Calculated properties

Within B3LYP-D4/C-PCM, the second activated complex formed as HF splits the gallium–arsenic bond of Ga(OH)2(H2O)-AsH2 (a cluster mimicking GaAs) in aqueous solution (4 further explicit waters, etchant at 1 mol/L, a path on which the metal first binds the new group; at this point: H transfer) is found to have a Ga–As distance to the leaving group of 2.435 Å and a magnitude of the imaginary frequency ν‡ of 930 cm⁻¹.